DFT results

rev-vdW-DF2 run on reaction Ru(acac)* → Ru(CH3C(O)CHC(CH2)O)* + H* on Ru(10-15), acac: acetylacetonate (remark: this method puts whole depositions too far uphill) finished: reaction energy at infinite separation of the adsorbed species = -0.71 eV
rev-vdW-DF2 run on CNC(CH3)NCO(ads) → CH3C(N)NC(ads) + CO(ads) on Ir(111) (remark: not checked against measurements) finished: reaction energy at infinite separation of the adsorbed species = -0.32 eV
rev-vdW-DF2//r2SCAN+rVV10 run on bare Mo(110) surface, reaction BuCCH → C6H9* + H* (by C-H scission; BuCCH = 1-hexyne), surface cell area 1.12 nm² (remark: not checked against measurements) finished: reaction energy to the adsorbed products, relative to the separated reactants = -4.28 eV
optB88-vdW//r2SCAN+rVV10 run on amorphous Al2O3 with 7.2 OH per nm², reaction Mo(CO)6 → Mo(CO)5* + CO at a full inhibitor layer of butanoic acid (bound by nPrCOOH + OH* → C4H7O2* + H2O; 4.5 per nm²), less one molecule per cell,, 1.11 nm² cell (remark: not checked against measurements; one patch of a glass that a learned potential made; the reference layer relaxed to a lower form; the slab has a lower form) finished: reaction energy to the adsorbed products, relative to the separated reactants = 0.76 eV, energy of the separated products relative to the separated reactants = 0.85 eV